DFT results

According to DFT (r2SCAN), La2YIn3 in P4/mmm has an absorption of a small sphere in water (400 to 700 nm) of 18 μm²/μm³ and an absorption of a small sphere in water (700 to 1350 nm) of 3.9 μm²/μm³.